compound	symmetry	case	theory	remark	surface energy [J/m2]
yttrium monocarbide (YC)	C2/m, no. 12	(010) facet, 8.7-Å-thick slab	HSE12s	doubtful: it includes the strain energy of another functional's geometry	1.48
Ir2CoPt	R3m	(11-20) surface, 8.1 Å film	vdW-DF2	doubtful: it includes the strain energy of another functional's geometry	1.99
IrPt<sub>3</sub>Sb<sub>8</sub>(0001)	R-3, no. 148	11.2-Å-thick slab	vdW-DF2	doubtful: it includes the strain energy of another functional's geometry	0.78
Sr2AlO4	I4/mmm	(001) surface, 6.2 Å film	MACE-MPA-0 (machine-learned potential)	-	0.59
(100)-oriented tetragonal Ag2CuSnSe4 surface	I-4, #82	8.8 Å thick film	GAM	doubtful: it includes the strain energy of another functional's geometry	0.39
AuZn<sub>2</sub>Ga(110)	P4/mmm, no. 123	9.8-Å-thick slab	r2SCAN+SOC	-	0.47
NiAgCu<sub>3</sub>(11-20)	R3m, no. 160	5.2-Å-thick slab	r²SCAN	-	1.54
SnGe8C	R3m	(11-20) surface, 7.9 Å film	PET-MAD-S 1.6 (machine-learned potential)	-	0.82
AgCd<sub>2</sub>GaO<sub>4</sub>(100)	I-42m, no. 121	10.2-Å-thick slab	LDA	doubtful: it includes the strain energy of another functional's geometry	1.28
TaCu<sub>2</sub>(11-20)	P6/mmm, no. 191	4.2-Å-thick slab	PET-OMat-S (machine-learned potential)	-	1.81
gallium orthotantalate (GaTaO<sub>4</sub>)	Pnc2, no. 30	(110) facet, 8.5-Å-thick slab	LAK	doubtful: it includes the strain energy of another functional's geometry	1.56
LaNbPO(100)	P4/nmm, no. 129	6.0-Å-thick slab	HSE	doubtful: it includes the strain energy of another functional's geometry	1.55
WPd<sub>5</sub>Cu<sub>4</sub>(101)	P4/mmm, no. 123	11.0-Å-thick slab	r²SCAN	-	1.94
Cu2GeS3	Cmc21	(100) surface, 11.0 Å film	GGA-PBEsol	-	0.30
SiGe<sub>2</sub>N<sub>4</sub>(010)	P2<sub>1</sub>/m, no. 11	4.5-Å-thick slab	optB86b-vdW	doubtful: it includes the strain energy of another functional's geometry	2.56
Zr<sub>2</sub>Ge(101)	I4/mcm, no. 140	10.4-Å-thick slab	HSE	doubtful: it includes the strain energy of another functional's geometry	2.01